DFT results

r²SCAN+rVV10 gives TaI2Cl2 (Immm) a net spin moment of 0.00 Bohr magnetons per atom.
HSE06 gives NaLiLu2O4 (C2/c) a net spin moment of 0.00 Bohr magnetons per atom.
PBE predicts that barium difluoride (P2₁/m) has a net spin moment of 0.00 Bohr magnetons per atom.
PBE gives RuBa₂H₆ (Fm3̄m) a net spin moment of 0.00 Bohr magnetons per atom.
rev-vdW-DF2 predicts that GaRbBr₃ (Fm3̄m) has a net spin moment of 0.00 Bohr magnetons per atom.
r²SCAN predicts that SrAgI (Pnma) has a net spin moment of 0.00 Bohr magnetons per atom.
r²SCAN predicts that Zr₂RhSe₆ (R3̄) has a net spin moment of 0.00 Bohr magnetons per atom.
r²SCAN predicts that ZnLiCsO₂ (I4̄m2) has a net spin moment of 0.00 Bohr magnetons per atom.
PBE gives anti-K2NiF4-type Ca₄P₂O a net spin moment of 0.00 Bohr magnetons per atom.
r²SCAN predicts that BeMnTa (Imma) has a net spin moment of 0.00 Bohr magnetons per atom.
r²SCAN+rVV10 predicts that Dy₂SeS₂ (Immm) (remark: 4f moments left out) has a net spin moment of 0.00 Bohr magnetons per atom.
r²SCAN predicts that CrSc₂Rb₃O₆ (R3̄m) (remark: the magnetic order is undecided) has a net spin moment of 0.25 Bohr magnetons per atom.
r²SCAN+rVV10 gives KNi2P2 (C2/m) a net spin moment of 0.00 Bohr magnetons per atom.
r²SCAN+rVV10 predicts that sodium hexachloropalladate (P2₁/c) has a net spin moment of 0.00 Bohr magnetons per atom.
r²SCAN+rVV10 predicts that Al₃NdC₃ (P6̄m2) (remark: 4f moments left out) has a net spin moment of 0.00 Bohr magnetons per atom.
PBE predicts that Pd₁₃Mn₅Ge₂ (Amm2) has a net spin moment of 1.16 Bohr magnetons per atom.
r²SCAN predicts that Nb₂HfZnN₄ (Pnnm) has a net spin moment of 0.00 Bohr magnetons per atom.
r²SCAN+rVV10 predicts that NaCs₂I (Fm3̄m) has a net spin moment of 0.00 Bohr magnetons per atom.
r²SCAN predicts that MnBa₃Se₄ (I4̄3m) has a net spin moment of 0.00 Bohr magnetons per atom.
r²SCAN+U predicts that ordered Sr₁.₅Ca₀.₅MnO₄ (P4mm) has a net spin moment of 0.00 Bohr magnetons per atom.
PBE gives MgMn2CrSe4 (I222) a net spin moment of 0.00 Bohr magnetons per atom.
r²SCAN gives Cr₃K₂S₄ (Cm) (remark: the magnetic order is undecided) a net spin moment of 0.00 Bohr magnetons per atom.
r²SCANh predicts that Th₂BiON (P3m1) has a net spin moment of 0.00 Bohr magnetons per atom.
r²SCAN predicts that Rb3Cu4F12 (I4mm) (remark: the magnetic order is undecided) has a net spin moment of 0.26 Bohr magnetons per atom.